| Compound | Symmetry | Method | Remark | Energy of formation [eV/atom] |
|---|---|---|---|---|
| TiHf2Si6 | C222, no. 21 | PBEsol | - | -0.60 |
| ordered Hf0.125Ti0.875Si | Fmmm, no. 69 | r2SCAN | - | -0.51 |
| YScInN3 | C2/m, no. 12 | optB88-vdW | doubtful: it includes the strain energy of another functional's geometry | -1.50 |
| Ba3HfSnO7 | I4mm, no. 107 | PBEsol | - | -2.88 |
| Li2Ca2SbAs | Pmm2, no. 25 | MACE-MPA-0 (machine-learned potential) | - | -0.86 |
| Ga5AlP4As2 | P3m1, no. 156 | PBE | - | -0.26 |
| Ti3Ta2Nb2N7 | R3m, no. 160 | WC | doubtful: it includes the strain energy of another functional's geometry | -1.47 |
| WTi3N4 | P-3m1, no. 164 | PET-MAD-S 1.6 (machine-learned potential) | - | -1.40 |
| ordered Si0.1875Ge0.8125 | P3m1, no. 156 | PET-OMat-S (machine-learned potential) | - | 0.02 |
| CdPbSSe | Cm, no. 8 | PBE | - | -0.50 |
| Sn6S3SeTe2 | C2/m, no. 12 | LDA | - | -0.41 |
| PdSeS | Pca2_1, no. 29 | PET-OMAD-S (machine-learned potential) | doubtful: it includes the strain energy of another functional's geometry | -0.29 |